First-principles data

Q: What does r2SCANh give for LiPbF5 (C2/c)?
A: The magnetization M is 0.00 μ_B/atom.

Q: What does DFT (PBEsol) give for Ti3SnN (P4/mmm) (remark: the magnetic order is undecided)?
A: The magnetization M is 0.18 μ_B/atom.

Task: estimate the r2SCAN+rVV10 result for Cs2Th2Te5 (Cmce).
Answer: magnetization M 0.00 μ_B/atom

Task: estimate the r2SCAN meta-GGA result for CaAg (Cmcm).
Answer: magnetization M 0.00 μ_B/atom